crystal, symmetry, case, functional, remark, substitution energy E_sub [eV]
hafnium nitride, P6₃/mmc, "Se-for-N substitution, sublattice concentration 1/24", AM05, doubtful: it includes the strain energy of another functional's geometry, 5.4
NaCl-type barium polonide, -, "Sr-for-Ba substitution, sublattice concentration 1/16", PET-MAD-S 1.6 (machine-learned potential), -, 0.4
O₆RuSr₂Ti, Fm-3m, "Bi-for-Ru substitution, sublattice concentration 1/4", PBEsol, -, 1.7
B₂Ir₅Mg₂Ti, P4/mbm, "Cu-for-Ir substitution (4-fold site), sublattice concentration 1/20", PBEsol, doubtful, 1.1
As₂In₆PSb₃, P3m1, "C-for-P substitution, sublattice concentration 1/4", vdW-DF, doubtful: it includes the strain energy of another functional's geometry, 3.3
alpha′-Ag₃In, -, "Y-for-Ag substitution, sublattice concentration 1/24", PBEsol, doubtful, -0.7
moncheite (platinum ditelluride), -, "Ge-for-Pt substitution, sublattice concentration 1/9", rev-vdW-DF2, doubtful: it includes the strain energy of another functional's geometry, 0.8
Ge₁₂Si₃Sn, P3m1, "Al-for-Si substitution (site 2 of 3), sublattice concentration 1/9", r²SCAN+rVV10, doubtful: it includes the strain energy of another functional's geometry, 0.1
AgNiTi, I4mm, "Zn-for-Ni substitution, sublattice concentration 1/9", PBEsol, -, 0.4
CoSb₃Zr₅, P6₃/mcm, "Ir-for-Co substitution, sublattice concentration 1/4", LDA, doubtful: it includes the strain energy of another functional's geometry, -0.5
Al₃As₆GaIn₂, P3m1, "Ge-for-In substitution (site 2 of 2), sublattice concentration 1/8", r²SCAN+rVV10, doubtful: it includes the strain energy of another functional's geometry, 1.3
GeO₈TiZr₂, Cmmm, "N-for-O substitution (next to 1 Ge and 2 Zr), sublattice concentration 1/32", HSE06, -, 5.1
Ge₂Hf₃, P4/mbm, "Na-for-Ge substitution, sublattice concentration 1/12", HSE06, -, 5.0
beta-AuTi₃, Pm-3n, "Hf-for-Au substitution, sublattice concentration 1/8", LDA, doubtful: it includes the strain energy of another functional's geometry, 2.6
MgPd2Cu, I4/mmm, "Pt substituting for Pd (site 1 of 2), 1 in 16", BEEF-vdW, doubtful: it includes the strain energy of another functional's geometry, -0.1
InSb₃Sn₂, I4/mmm, "S-for-Sb substitution (next to 1 In and 5 Sn), sublattice concentration 1/15", r²SCAN, -, -0.7
C₄NbTa₂Ti, P4mm, "Zr-for-Ta substitution (site 1 of 2), sublattice concentration 1/8", r²SCAN+SOC, doubtful: it includes the strain energy of another functional's geometry, -0.5
yttrium oxyorthogermanate, C2/c, "C-for-O substitution (site 5 of 5), sublattice concentration 1/20", r²SCAN, -, 8.2
Co₂O₅Sr₂, Cm, "Rh-for-Co substitution (site 1 of 2), sublattice concentration 1/8", r²SCAN, doubtful, 0.7
Cu₃In₃Ni₄, P-3m1, "Zn-for-Cu substitution (6-fold site), sublattice concentration 1/9", r²SCAN, -, -0.6
Al₂Ca₃Si₂, C2/m, "In-for-Al substitution, sublattice concentration 1/10", PBEsol, -, 0.1
HgS₂Zn, P-4m2, "Cl-for-S substitution, sublattice concentration 1/16", HSE06, -, 0.7
AlCuNiZr, P-6m2, "Hf-for-Zr substitution (8-fold site), sublattice concentration 1/8", WC, doubtful: it includes the strain energy of another functional's geometry, 0.0
Ag2Zn2Sn, P4/mbm, "Au substituting for Zn, 1 in 12", PBEsol, doubtful, -0.5
KHS, Pmc21, "P substituting for S (site 2 of 2), 1 in 8", PBEsol, -, 2.8
TaNbSi2P2, P4mm, "As substituting for P (next to 4 Nb, 4 P and 1 Ta), 1 in 16", HSE06, -, 0.3
Al₂Ti₃W, P4/mmm, "Mo-for-W substitution, sublattice concentration 1/4", PBEsol, -, -0.2
C₅Hf₂Nb₂Ti, R3m, "Mn-for-Ti substitution, sublattice concentration 1/4", r²SCAN+rVV10, -, 3.0
MnO₆WZn₂, R3, "Bi-for-Mn substitution, sublattice concentration 1/4", PBEsol, not the ground state, 2.1
SnGeO4, Cmmm, "S substituting for O (next to 2 Ge and 1 Sn), 1 in 16", MACE-MPA-0+D3(BJ) (machine-learned potential), -, 3.6
F₆ScW, Fm-3m, "Ta-for-W substitution, sublattice concentration 1/4", r²SCAN, "doubtful: a missing or small moment may come from starting with too little spin, or none", -3.5
BiSb₃Se₄Te₂, P1, "Sn-for-Sb substitution (site 2 of 3), sublattice concentration 1/9", SevenNet-0+D3(BJ) (machine-learned potential), -, -0.4